DFT results

Calculations on AlCl3 adsorbed on an Al3Sc(111) surface terminated by aluminum and scandium and already carrying 3.0 cyclopentadienyl ligands per square nanometer (2.03 nm² cell) with rev-vdW-DF2 (remark: this method missed its lab check on clean surfaces; the surface itself rearranges; may include a further rebuilding of the surface) yield an adsorption energy (negative if bound) of -1.43 eV.